Simulation summary

With r²SCAN, we obtain for dissolved Pt in RhAl (Pm-3m) (rich limits set by the pure elements or spontaneous vacancies, ignoring other compounds) (remark: this method missed its lab check; this route is in doubt) an equilibrium activation energy Q for diffusion via Rh vacancies in the Rh-rich limit, measured from its lowest-energy site of 5.30 eV, a Q (V_Al mechanism, equilibrium, Rh-rich, from the most stable site) of 2.68 eV, a Q (V_Rh mechanism, equilibrium, Al-rich, from the most stable site) of 3.40 eV and an equilibrium activation energy Q for diffusion via Al vacancies in the Al-rich limit, measured from its lowest-energy site of 7.91 eV.